r²SCAN+D3(BJ) gives Al<sub>2</sub>As<sub>2</sub>GaSb (P3m1) a calculated widest gap in the density of states around E<sub>F</sub> of 0.396 eV and a calculated energy of the lowest unoccupied state relative to the highest occupied state of 0.396 eV.